Calculated properties

| formula | space group | theory | result |
|---|---|---|---|
| Cd2Br3Cl3 | C2 | PBEsol | softest optical mode frequency at q = 0 (negative if unstable) 23.50 1/cm; mean clamped-ion dielectric constant 3.186; mean long-wavelength refractive index 1.785 |
| Hf$_{4}$AlPC$_{2}$ | P-6m2, no. 187 | PBEsol | softest optical mode frequency at q = 0 (negative if unstable) 69.91 1/cm |